First-principles data

Calculations on HgZn4SSe4 (space group R3m, No. 160) (+1% biaxial strain in the (10-10) plane) with DFT-PBEsol (remark: doubtful: the gap is so narrow that the bands may be crossed or inverted) yield a calculated minimum direct energy gap of 0.110 eV.
With DFT-r2SCAN, we obtain for Ag2Au3Zn (space group P4/mmm, No. 123) an enthalpy of formation of -0.13 eV atom⁻¹.
Calculations on aluminum diboride (space group P6/mmm, No. 191) with SG4 yield a lowest q = 0 optical phonon frequency ν_opt (minus sign if imaginary) of 309.6 cm-1.
Calculations on Cd2PdCuP2 (space group P-6m2, No. 187) with PBEsol+SOC yield a density of states within about 0.2 eV of the Fermi energy of 0.401 states/eV per atom.
With DFT-HSE06, we obtain for ZrNiCu4 (space group F-43m, No. 216) a calculated E_gap of 0.00 eV.
Calculations on VAg (space group P4/nmm, No. 129) with DFT (LDA) yield an enthalpy of formation of 0.21 eV atom⁻¹.
With PET-OMAD-S (machine-learned potential), we obtain for Hf3MoC4 (space group Pm-3m, No. 221) a bulk modulus B_0 of 247 GPa.
Calculations on Nb2WB6 (space group R-3m, No. 166) with DFT-HSE06 yield a density of states within about 0.4 eV of the Fermi energy of 0.326 states/eV per atom, a VRH shear modulus G of 191.0 GPa, a VRH Young's modulus of 475.9 GPa, a maximum zone-centre vibrational frequency of the computational cell of 861.5 cm-1, a Poisson's ratio ν_H in the Hill approximation of 0.246 and a longitudinal acoustic velocity (polycrystalline average) of 7.963 km s⁻¹.
With BLYP, we obtain for Sr2BiSbO6 (space group C2/m, No. 12) (remark: doubtful: it includes the strain energy of another functional's geometry) an enthalpy of formation of -1.99 eV atom⁻¹.
Calculations on HfNb2Mo (space group P4/mmm, No. 123) (+1.5% shear strain between [001] and [100]) with DFT-HSE06 yield a calculated E_gap of 0.00 eV.
With DFT-PBEsol, we obtain for ZrTiGe2O8 (space group I-4) a V/N of 9.9 Å³ per atom.
With r²SCAN+D3(BJ)-ATM, we obtain for AlIn3N2PAs (space group P1, No. 1) (-1% uniaxial strain along [001]) an energy relative to the unstrained structure of 0.733 meV atom⁻¹ and a tension-positive uniaxial stress of -1.237 GPa.